Simulation summary

## monoclinic AgPu(SO₄)₂ (C2/m, #12)
DFT (r2SCAN) results
energy of formation: -1.80 eV per atom

## orthorhombic Nb₂WSi₆ (C222, #21)
DFT (r2SCAN) results
colour CIELAB (L*): 77
colour CIELAB (a*): 0.00
colour CIELAB (b*): 0.00
colour CIELAB (C*): 0.00

## orthorhombic La₃Ga₂Ge₃ (Cmcm, #63)
DFT (r2SCAN) results
unscreened plasma energy of free electrons: 2.83 eV
least unscreened plasma energy over polarisations: 2.60 eV
lowest plasmon: 13.67 eV
sunlight absorbed by an opaque piece: 48 %
daylight through a 10 nm film: 23 %
width of hyperbolic range: 0.00 eV

## monoclinic YbIn₂O(BO₃)₂ (C2, #5)
DFT (r2SCAN) results
energy of formation: -2.33 eV per atom

## monoclinic La₂Co₂Ge₂C (C2/m, #12)
DFT (r2SCAN) results
bulk modulus: 90 GPa

## Ca3Zn2Ge3 (Cmcm)
DFT (r2SCAN) results
reflectance (450 nm): 57 %
reflectance (550 nm): 52 %
reflectance (633 nm): 53 %
reflectance (650 nm): 52 %

## orthorhombic Sr₃TlBi₂ (Immm, #71)
r²SCAN+rVV10 results
nearest neighbours (Sr–Bi): 3.40 Å
nearest neighbours (Sr–Tl): 3.45 Å

## tetragonal Hf₄RuRh₃ (I4/mmm, #139)
DFT (r2SCAN) results
unscreened plasma energy of free electrons: 5.35 eV
least unscreened plasma energy over polarisations: 5.25 eV
lowest plasmon: 12.33 eV
plasmonic quality −ε1/ε2 at 633 nm: 0.08
sunlight absorbed by an opaque piece: 42 %
daylight through a 10 nm film: 39 %

## rhombohedral Sc₃CrO₆ (R-3, #148)
r²SCAN+U results
bulk over shear modulus: 2.20
longitudinal sound speed: 8.62 km/s
transverse sound speed: 4.59 km/s
mean sound speed: 5.13 km/s
Debye temperature: 679 K
minimum lattice thermal conductivity: 2.0 W/(m K)

## rhombohedral CsK₂VCl₆ (R3, #146)
hybrid DFT (HSE06) results
sizes of the largest moments within atomic spheres (V): 1.77 μB

## VMn4Co10Si5 (R-3m)
DFT (r2SCAN) results
magnetisation: 1.22 T
spin polarisation at Fermi level: 100 %

## Ti5RuPd4 (P4/mmm)
DFT (r2SCAN) results
states at the Fermi level per eV per atom of its element (Ti 3d): 1.06
states at the Fermi level per eV per atom of its element (Ru 4d): 0.21
states at the Fermi level per eV per atom of its element (Pd 4d): 0.32

## triclinic Pd₄AgAu₂ (P1, #1)
DFT (r2SCAN) results
volume: 15.9 Å³ per atom

## rhombohedral BaSc₂Pt₉ (R-3m, #166)
DFT (r2SCAN) results
states at the Fermi level: 0.79 per eV per atom

## RhAg2Zn5 (I4/mmm)
DFT (r2SCAN) results
field gradient Vzz (Rh): -1.38 ×10²¹ V/m²
field gradient's asymmetry (Rh): 0.00
field gradient Vzz (Ag): 3.33 ×10²¹ V/m²
field gradient's asymmetry (Ag): 0.00

## orthorhombic RbAuUSeS₂ (Cmcm, #63)
hybrid DFT (HSE06) results
calculated band gap: 2.08 eV

## orthorhombic La₂NiSn (Pnma, #62)
DFT (r2SCAN) results
plasma frequency: 1.31 eV
rms Fermi velocity: 2.07 ×10⁵ m/s
resistivity times mean free path: 64.0 ×10⁻¹⁶ Ω m²
lowest plasma frequency: 1.16 eV
highest plasma frequency: 1.38 eV
resistivity times mean free path along best axis: 57.7 ×10⁻¹⁶ Ω m²

## Cs2CeCu2Se4 (C2/m)
r²SCAN+rVV10 results
hole mass (along b): 0.49 m_e
hole mass (along a): 9.5 m_e

## VNiPd (Pmmn)
DFT (r2SCAN) results
electrons per atom (filled shells, V 3d): 3.9
band centre from the Fermi level (filled shells, V 3d): -2.15 eV
electrons per atom (filled shells, Ni 3d): 8.8
band centre from the Fermi level (filled shells, Ni 3d): -2.21 eV
electrons per atom (filled shells, Pd 4d): 9.2
band centre from the Fermi level (filled shells, Pd 4d): -3.63 eV

## monoclinic YNi₃Cu₉ (C2/m, #12)
DFT (r2SCAN) results
mean Bader charge (Y): 1.79 e
mean Bader charge (Ni): -0.27 e
mean Bader charge (Cu): -0.11 e

## tetragonal La₂Ag₄Ga₃Sn (P-4m2, #115)
DFT (r2SCAN) results
states at the Fermi level per eV per atom of its element (La 5d): 0.94
states at the Fermi level per eV per atom of its element (La 4f): 0.11
states at the Fermi level per eV per atom of its element (Ag 4d): 0.085
states at the Fermi level per eV per atom of its element (Ga 4s): 0.054
states at the Fermi level per eV per atom of its element (Ga 4p): 0.58
states at the Fermi level per eV per atom of its element (Sn 5s): 0.049

## monoclinic RbAgPu₂Br₈ (P2/m, #10)
r²SCAN+rVV10 shifted to the HSE06 gap results
refractive index at 589 nm (at 39° from a): 1.79
refractive index at 589 nm (along b): 1.87
refractive index at 589 nm (at 43° from c): 1.92

## monoclinic Ca₆RhPd (C2/m, #12)
r²SCAN+rVV10 results
calculated band gap: 0.00 eV

## orthorhombic Ca₃Ni₂As₃ (Cmcm, #63)
DFT (r2SCAN) results
wavelength (dip in reflectance): 480 nm
reflectance (dip in reflectance): 26 %

## tetragonal CrMnNi₂ (I-4m2, #119)
DFT (r2SCAN) results
nearest neighbours (Cr–Ni): 2.56 Å
nearest neighbours (Mn–Ni): 2.56 Å

## cubic YAl₄Sn (F-43m, #216)
DFT (r2SCAN) results
permittivity at 633 nm (ε1): -21
permittivity at 633 nm (ε2): 26

## NbMo3B4 (Amm2)
DFT (r2SCAN) results
nearest neighbours (B–B): 1.84 Å
nearest neighbours (Mo–B): 2.32 Å
nearest neighbours (Nb–B): 2.36 Å

## cubic MgCd₃S₄ (P-43m, #215)
r²SCAN+rVV10 results
distance to the next valence band: 0.00 eV

## tetragonal LaTa₂Ru₃ (P4/mmm, #123)
DFT (r2SCAN) results
interband ε2 (0.5 eV): 37
interband ε2 (0.75 eV): 24
interband ε2 (1 eV): 32
interband ε2 (1.25 eV): 27
interband ε2 (1.5 eV): 27
interband ε2 (2 eV): 29

## tetragonal LaCo₂B₂N (I4/mmm, #139)
DFT (r2SCAN) results
nearest neighbours (B–N): 1.49 Å
nearest neighbours (Co–B): 2.08 Å
nearest neighbours (La–N): 2.59 Å

## tetragonal Ga₂Sn (I4/mmm, #139)
DFT (r2SCAN) results
remark: elastically unstable
elastic constant (C11): 66.6 GPa
elastic constant (C12): 56.2 GPa
elastic constant (C13): 43.3 GPa
elastic constant (C33): 69.2 GPa
elastic constant (C44): 9.2 GPa
elastic constant (C66): -3.2 GPa

## orthorhombic LiCrZrS₄ (Imma, #74)
DFT (r2SCAN) results
mean electron mass: 0.65 electron masses